Calculations on NiSiV (Pnma, orthorhombic) with rev-vdW-DF2 yield a D(E) averaged from about 0.4 eV below to about 0.4 eV above E_F of 0.797 states/eV per atom. Calculations on the (001) surface of KCuS (Pnma) (9.3 Å film) with HISS yield an ionization potential (IP) of 4.86 eV. Calculations on the (10-10) surface of V2Fe3Si (P63/mmc) (8.0 Å film) with PBEsol (remark: doubtful) yield a D(E) averaged from about 0.2 eV below to about 0.2 eV above E_F of 1.247 states/eV per atom, a spin polarization around the Fermi energy of -9.19 % and a largest atomic spin magnetic moment of 2.561 μB. Calculations on V2MoAu (P4/mmm) with HSE06 yield a D(E) averaged from about 0.2 eV below to about 0.2 eV above E_F of 0.813 states/eV per atom and an average electron speed at the Fermi level of 3.455 10⁵ m/s.